DFT results

| formula | space group | functional | computed least direct gap [eV] |
|---|---|---|---|
| K2H2TeO5 | P-1, #2 | HSE06 hybrid DFT | 4.68 |
| CsCaAs | Pnma, #62 | HSE06 hybrid DFT | 2.34 |